- ordered Sn₂Se₁.₅S₁.₅ (space group P2/m): rVV10 atomic volume 26 A^3/atom
- Sc3TiRh2 (space group P4mm): optB88-vdW atomic volume 18 A^3/atom
- ordered TiPtNiIn₀.₅Al₀.₅ (space group P4̄m2), -0.5% uniaxial strain along [001]: OFR2 atomic volume 14 A^3/atom
- TaPtCu4 (space group F-43m): r²SCAN atomic volume 13 A^3/atom